Computed values

Compound & Symmetry & Functional & Net magnetic moment [μB per atom] \\
\hline
CoTiMoS6 & P2/m & r2SCAN+rVV10 & 0.0 \\